With HSE06, we obtain for a sheet of MnCr2O8 (space group P-3) (1 layer) an E_vac − E_CBM of 6.92 eV.
With vdW-DF-C09, we obtain for the (100) surface of Sc5SnTe5 (space group C2/m) (12.2 Å film) a density of states within about 0.2 eV of the Fermi energy of 0.416 states/eV per atom.
With PBEsol, we obtain for tantalum at the scandium position (Ta(Sc)) in tetragonal Ga₂Sc₂La (space group No. 139) (1 of 10 replaced) a substitution energy of 0.99 eV.
Calculations on AuSnSb2 (space group I-42d) with PBEsol yield a heat of formation of 0.05 eV atom⁻¹.
With HISS, we obtain for Sc4C2SSe (space group P-6m2) a density of states within about 0.4 eV of the Fermi energy of 0.012 states/eV per atom.
With r2SCAN+SOC, we obtain for silver at the platinum position (Ag(Pt)) in orthorhombic Cu₅Ni₂Pt (space group No. 55) (1 of 4 replaced) (remark: doubtful: it includes the strain energy of another functional's geometry) a substitution energy of 0.97 eV.
With HSE06, we obtain for a neutral Ge-on-Zr antisite (site 1 of 2) in Zr2TiGeO8 (space group P1) (36-atom cell) a theoretical maximum bandgap in the neighbourhood of the Fermi energy of 4.557 eV and a theoretical gap between the highest occupied and lowest unoccupied levels of 4.557 eV.
With r²SCAN, we obtain for a hexagonal Fe₃W₂Si(101̄0) slab (space group No. 194) (4.1 Å thick film) a magnetic moment of 1.30 Bohr magnetons per atom.